Computed values

Crystal  System  Functional  Remark  Reaction threshold energy from thermochemistry at 0 K [eV]
reaction CCl2I2(g) + e⁻ → CCl2I⁺(g) + I(g) + 2e⁻  -  B2GP-PLYP-D3(BJ)//ωB97X-D3(BJ)  this method's mean absolute error is over its lab check's limit  9.37
electron-induced dipolar dissociation (DD) of an isolated Cu(OH) molecule into Cu⁺ and [OH]⁻  -  B2GP-PLYP-D3(BJ)//ωB97X-D3(BJ)  not checked against measurements  9.21
gas-phase dissociative electron attachment e⁻ + SnCl3(OMe) → SnCl3⁻ + OCH3  -  r²SCAN-D4//ωB97X-D3(BJ)  not checked against measurements  -1.19
gas-phase dissociative electron attachment e⁻ + InMe2(SMe) → InMe(SMe)⁻ + CH3  -  r²SCAN-D4//ωB97X-D3(BJ)  not checked against measurements  0.62
gas-phase EI fragmentation HCOOH + e⁻ → [O2CH]⁺ (rearrangement ion) + H + 2e⁻  parent molecule: formic acid  r²SCAN-D4//ωB97X-D3(BJ)  -  12.19
the gas-phase dissociative ionization e⁻ + SnMe2Br2 → SnMe2Br⁺ + Br + 2 e⁻  -  B2GP-PLYP-D3(BJ)//ωB97X-D3(BJ)  not checked against measurements  10.35
dissociative electron ionisation of an isolated In(SiH3)3 molecule into In(SiH3)2⁺, neutral SiH3 and 2 outgoing electrons  -  PBE0-D3(BJ)//ωB97X-D3(BJ)  not checked against measurements  8.59
the gas-phase dissociative ionization e⁻ + Si(CH2SiMe3)F3 → SiF3⁺ + CH2SiMe3 + 2 e⁻  -  B2GP-PLYP-D3(BJ)//ωB97X-D3(BJ)  not checked against measurements  13.46
gas-phase dissociative ionization e⁻ + CF2=CFCH=CH2 → CH2CHCCF2⁺ + F + 2 e⁻  parent molecule: 1,1,2-trifluoro-1,3-butadiene  PBE0-D3(BJ)//ωB97X-D3(BJ)  -  13.36
gas-phase ion-pair formation e⁻ + WO2Me → WO2⁻ + CH3⁺ + e⁻  -  r²SCAN-D4//ωB97X-D3(BJ)  not checked against measurements  11.39
the gas-phase ion-pair formation e⁻ + IrCp(C2H4)2 → Ir(C2H4)2⁺ + Cp⁻ + e⁻  -  B2GP-PLYP-D3(BJ)//ωB97X-D3(BJ)  not checked against measurements; a ground state's spin is unsure  9.61
the gas-phase dissociative ionization e⁻ + RhCp(NCMe) → RhCp + MeCN⁺ + 2 e⁻  NCMe: acetonitrile  ωB97M-V//ωB97X-D3(BJ)  not checked against measurements  12.84
gas-phase dissociative electron attachment e⁻ + SnMe3Br → SnMe2Br⁻ + CH3  -  ωB97M-V//ωB97X-D3(BJ)  not checked against measurements  0.56
Zn(OH)(g) + e⁻ → Zn(g) + OH⁻(g)  -  CCSD(T)//ωB97X-D3(BJ)  not checked against measurements  0.06
gas-phase dissociative electron attachment e⁻ + Si(allyl)H3 → Si(allyl)H2⁻ (rearranged) + H  -  B2GP-PLYP-D3(BJ)//ωB97X-D3(BJ)  not checked against measurements  2.54
gas-phase dissociative ionization e⁻ + SnH2(NMe3) → SnH2⁺ (as loosely held pieces) + NMe3 + 2 e⁻  -  CCSD(T)//ωB97X-D3(BJ)  not checked against measurements  8.84
ionizing collision of an electron with a free SbS molecule yielding Sb + S⁺ + 2e  -  r²SCAN-D4//ωB97X-D3(BJ)  not checked against measurements  14.09
gas-phase dissociative ionization e⁻ + ScHEt2 → ScHEt⁺ + C2H5 + 2 e⁻  -  ωB97M-V//ωB97X-D3(BJ)  not checked against measurements  8.72
gas-phase dissociative ionization e⁻ + GeMe3(tBu) → GeMe3 + tBu⁺ + 2 e⁻  -  B2GP-PLYP-D3(BJ)//ωB97X-D3(BJ)  not checked against measurements  9.82
dissociative electron ionisation of an isolated SiF(OH)2 molecule into SiF(OH)⁺, neutral OH and 2 outgoing electrons  -  r²SCAN-D4//ωB97X-D3(BJ)  not checked against measurements  13.18
gas-phase ion-pair formation e⁻ + B(OMe)3 → B(OMe)2⁺ + OCH3⁻ + e⁻  -  B2GP-PLYP-D3(BJ)//ωB97X-D3(BJ)  not checked against measurements  10.15
the gas-phase dissociative electron attachment e⁻ + InMe(OH) → InMe⁻ + OH  -  CCSD(T)//ωB97X-D3(BJ)  not checked against measurements  2.28
gas-phase dissociative ionization e⁻ + Mn(MeCp)(CO)2 → Mn(MeCp)(CO) + CO⁺ + 2 e⁻  -  r²SCAN-D4//ωB97X-D3(BJ)  not checked against measurements; a ground state's spin is unsure  15.57
gas-phase dissociative ionization e⁻ + Ni(NMe2) → Ni + NMe2⁺ + 2 e⁻  -  r²SCAN-D4//ωB97X-D3(BJ)  not checked against measurements; the double hybrid and the other functionals disagree; an electronic state is unsure; a ground state's spin is unsure; the ion is taken intact, though it has a lower isomer  10.96